crystal	symmetry	case	functional	ħω_p of the lowest plasmon (most conductive polarisation or polarisation average) [eV]
Mg2PdGa	Fm-3m	wavelength: 633, thickness: 10	PBEsol, for the best-conducting or the mean polarisation	12.95
Li2AlSb	F-43m	wavelength: 250, thickness: 10	PBEsol, for the best-conducting or the mean polarisation	13.14